compound & space group & method & formation enthalpy [eV/atom] \\
\hline
Mg2AuCu3 & R-3m & r²SCAN & -0.23 \\
TaMoSi & Ima2 & PET-MAD-S 1.6 (machine-learned potential) & -0.50 \\